Simulation summary

orthorhombic Ca6Cu2AuBi3 [Immm] by HSE (remark: doubtful: it includes the strain energy of another functional's geometry) => energy of mixing from Ca2AuBi and Ca2CuBi in the Fm-3m structure -0.731 meV/atom